First-principles data

DFT (r2SCAN) predicts that La4Ce3TbN8 (R-3m) has a site moments without the 4f moments of Tb (Ce) of 0.45 μB.
r²SCAN+rVV10 predicts that Rb3CeTb2S6 (C2/m) has a site moments without the 4f moments of Tb (Ce) of 0.99 μB.